Simulation summary

3C-SiC, W atom occupying a Si lattice site (W_Si), 3C polytype, charge 0, spin 1, about Td symmetry, nucleus: Si with 4 C at 1.87 to 1.89 Å, 3.12 Å from the atom with the most spin, mean of 12 alike
functional: r2SCAN on HSE06 geometries
remark: the isotropic part lacks core polarization
isotropic ²⁹Si hyperfine coupling a: -31.5 MHz
axial ²⁹Si hyperfine coupling b (A∥ = a + 2b): -1.57 MHz